DFT results

At the r2SCAN0 level, Yb2Ti2O7 (Fd-3m) shows a net magnetization of 0.2 μ_B/atom.

At the optB86b-vdW level, L12 Pt3Lu shows a net magnetization of 0.0 μ_B/atom.